Computed values

crystal & case & theory & remark & initial-state ΔBE(Ga 1s) vs. the Ga mean in the defect-free film [eV] & Ga 1s binding energy shift without final-state effects, relative to the same atom in the absence of the defect [eV] \\
\hline
amorphous InGaZnO4 (cooled at 3 K/ps) & Ga atom (bonded to 4 O; 3.41 Å from the defect) at interstitial H (charge -1; as H on metal; nearest metals Ga at 1.6 Å, Zn at 2.0 Å, Zn at 2.4 Å, Ga at 3.1 Å and Zn at 3.1 Å) & r2SCAN & not checked against measurements; a learned potential made the glass; usually not the lowest form at this charge; without the cell's charged background, about 0.2 eV higher per unit of positive charge; with the core hole its sign may differ & 0.07 & 0.03 \\